Computed values

crystal, symmetry, system, functional, remark, result
gaseous GeH2Me2, -, name: dimethylgermane, binary-encounter-Bethe (BEB) theory on Hartree-Fock orbitals with an ωB97M-V threshold, not checked against measurements, electron collisional ionisation rate coefficient in a Maxwellian plasma with kT_e = 2 eV 1.9e-16 m³/s; electron collisional ionisation rate coefficient in a Maxwellian plasma with kT_e = 3 eV 1.8e-15 m³/s; electron collisional ionisation rate coefficient in a Maxwellian plasma with kT_e = 5 eV 1.3e-14 m³/s; electron collisional ionisation rate coefficient in a Maxwellian plasma with kT_e = 10 eV 7e-14 m³/s
InGaZnO₄, "P2/m, no. 10", "rhodium dopant on a gallium site (Rh_Ga), ordered-cation model, N↑ − N↓ equivalent to 0 μB at q = +2 and 1 μB at q = +1", HISS, such values missed their lab check, "PL FWHM (0 K, electron capture, initial charge +2) 0.58 eV"
"AlN(0001), with NH2 on three in four of the top Al atoms and NH3 on the rest", -, "acetic acid adsorbed, 1.00 nm² cell", transition-state theory on ωB97M-V//r2SCAN+rVV10, not checked against measurements; the polar slab has an unscreened field, Arrhenius activation energy of molecular desorption at 250 °C 0.50 eV; log10 of the molecular desorption rate constant in s⁻¹ at 150 °C 10.6; log10 of the molecular desorption rate constant in s⁻¹ at 250 °C 11.8; log10 of the molecular desorption rate constant in s⁻¹ at 350 °C 12.5; log10 of the molecular desorption rate constant in s⁻¹ at 450 °C 13.1
"amorphous Si₃N₄ with NH₂ and NH surface densities of 4.3 and 4.3 nm⁻², respectively", -, "intact adsorbed SiCl4, adsorption density 0.86 nm⁻²", r2SCAN on r2SCAN+rVV10 geometries, "one small patch, and a learned potential made the glass; the surface is metastable, as it has a lower form; a bond of the surface opens", ΔE_vac (adsorbate-covered minus adsorbate-free surface) 1.58 eV
reaction H2* + I* → HI* + H* on Al-terminated θ-CuAl2(001), -, -, harmonic transition-state theory on r2SCAN+rVV10//rev-vdW-DF2, "the same calculation in rev-vdW-DF2 missed its lab check on barriers; only an estimate, as no saddle converged", "log10 of the forward rate constant in s⁻¹ at 200 °C, per site at unit coverages -5.8; log10 of the forward rate constant in s⁻¹ at 300 °C, per site at unit coverages -3.0; log10 of the forward rate constant in s⁻¹ at 400 °C, per site at unit coverages -1.1; 300 °C reverse rate constant per site at unit coverages, log10(k/s⁻¹) 12.9"
the gas-phase dissociative electron attachment e⁻ + GaMe2(OSiH3) → GaMe2 + SiH3O⁻, -, -, B2GP-PLYP-D3(BJ)//ωB97X-D3(BJ), not checked against measurements, minimum energy thermochemically required for the reaction at 0 K 1.82 eV
ZrB₁₂, "Fm3̄m, no. 225", relaxed using the r2SCAN functional, LAK, -, ballistic conductance per unit area across the (001) plane 0.505 ×10¹⁵ S/m²; ballistic conductance per unit area across the (110) plane 0.577 ×10¹⁵ S/m²; ballistic conductance per unit area across the (111) plane 0.595 ×10¹⁵ S/m²
clean Cu(111) surface, -, "inhibitor layer of 1,3-dimethylimidazol-2-ylidene (bound by IMe → C5H7N2* + ½ H2), lateral cell area: 1.48 nm²", rev-vdW-DF2//r2SCAN+rVV10, r2SCAN+rVV10 missed its lab check on layers' densities and losses, number of molecules per unit area at saturation (until sites run out or further molecules gain over 0.8 eV less than the first) 3.4 molecules per nm²
interstitial hydrogen in amorphous indium gallium zinc oxide (In:Ga:Zn = 5:1:3), -, "structure 3, 168 atoms per cell", HSE06 + transition-state theory with r2SCAN prefactors, "a learned potential made the glass; the activation energy is too high, to judge by measurements", "common logarithm of the defect's diffusion coefficient in cm² s⁻¹, charge state +1, 100 °C -18.4; common logarithm of the defect's diffusion coefficient in cm² s⁻¹, charge state +1, 200 °C -15.0; common logarithm of the defect's diffusion coefficient in cm² s⁻¹, charge state +1, 300 °C -12.7; common logarithm of the defect's diffusion coefficient in cm² s⁻¹, charge state +1, 400 °C -11.1"
gas-phase reaction GaMe2I → GaMeI + Me, -, -, r2SCAN-D4//PBE0-D3(BJ), not checked against measurements, bond dissociation enthalpy at 298 K 281.0 kJ mol⁻¹
cleavage of the Te(NCO)–NCO bond in gas-phase Te(NCO)₂, -, -, ωB97M-V//ωB97X-D3(BJ), not checked against measurements, bond dissociation energy D_0 2.45 eV
the aqueous cleavage of the Si-N bond of Si(NH2)2F-NHSiH3 (a cluster model of silicon nitride) by NH2OH (by its O), -, "3 further explicit waters, etchant at 1 mol/L, associative path", r2SCAN-D4/SMD//B3LYP-D4, this method missed its lab check, "G(INT4, adduct) − G(separated reactants) at 25 °C -11.2 kJ mol⁻¹; Gibbs energy of the fifth transition state relative to the separated reactants (Si-O forms, 25 °C) 19.5 kJ/mol; free energy of intermediate 5 (adduct) at 25 °C with respect to the separated reactants -46.5 kJ mol⁻¹; free energy of the sixth intermediate, an adduct, with respect to the isolated reactants at 25 °C 3.1 kJ mol⁻¹; ΔG(INT7) vs. separated reactants (adduct, 25 °C) -3.8 kJ mol⁻¹; Gibbs energy of the eighth transition state relative to the separated reactants (Si-N breaks, 25 °C) 1.7 kJ/mol"
pair of neutral Si and Ag atoms in vacuum, -, for the lowest-energy unrestricted determinant found, scalar-relativistic r2SCAN, -, net number of unpaired electrons at 2 Å 1; net number of unpaired electrons at 2.2 Å 1
gaseous Ni(OMe)2, -, name: dimethoxonickel, ωB97M-V//ωB97X-D3(BJ), a ground state's spin is unsure; spin-contaminated, energy change of the cation on relaxation from the neutral geometry -0.21 eV
CH₂NC* → CHNC* + H* on Co(0001), -, -, rev-vdW-DF2, this method missed its lab check, activation energy (Ea) relative to the adsorbed reactant state 0.45 eV
one Ni atom on free-standing monolayer 1H-TaS2 with O in place of one S of the upper face, -, -, r2SCAN+rVV10 on rev-vdW-DF2 geometries, "this method missed its lab check; noisy, as this method makes the sheet falsely magnetic", "Eb at the lowest-energy site, relative to the free atom (positive = bound) 4.27 eV; transition-state energy for penetration relative to the free atom -1.62 eV; energy of the lowest-energy site referenced to the adatom on the pristine sheet -0.28 eV; transition-state energy for passing through the sheet, relative to an adatom on the pristine sheet 2.38 eV"